orthorhombic NbWRuCu5 (No. 25), fixed NbWRuCo5 cell | DFT-LDA | density of states within about 0.2 eV of the Fermi level: 0.889 states/eV per atom
rhombohedral Sc4Ir3 (No. 166), ε_[11-20] = +1%, uniaxial | r2SCAN+D3(BJ)-ATM | density of states within about 0.2 eV of the Fermi level: 0.585 states/eV per atom
Mn5Ru (Amm2) | DFT-LDA | density of states within about 0.2 eV of the Fermi level: 1.195 states/eV per atom
AlCoSe3 (Cmc21), on the lattice of FeCoSe3 | mBEEF | density of states within about 0.2 eV of the Fermi level: 0.151 states/eV per atom